Calculated properties

[r2SCAN meta-GGA] hexagonal B2Ir3SiZr3 (space group #189): compression modulus = 239 GPa
[the study of adsorption in HSE06+D4 (starting from r²SCAN's structures)] (010) orthorhombic BNi surface (space group #63): ΔE_H* (HSE06+D4) = -0.32 eV, ΔE_ads(CO) at the HSE06-D4 level = -1.11 eV, difference in adsorption energies (H minus CO) at the HSE06-D4 level = 0.79 eV
[r2SCAN meta-GGA] tetragonal Au2Zr (space group #139), non-spin-polarized: average volume per atom = 19 A^3/atom
[r²SCAN+rVV10] (011) orthorhombic Cu3LaS3 surface (space group #62): E_vac − E_VBM = 4.8 eV